Calculated properties

crystal, symmetry, case, functional, theoretical minimum direct band gap [eV]
HfAl2PbO6, #44, -, HSE06@PBE, 4.638
Al4PAs3, #25, +1.5% biaxial strain in the (001) plane, RPBE, 1.472
cubic perovskite cesium lead iodide, -, -, PBE0, 2.411
GeSiO4, #4, -1.2% biaxial strain in the (100) plane, GGA-PBE, 3.868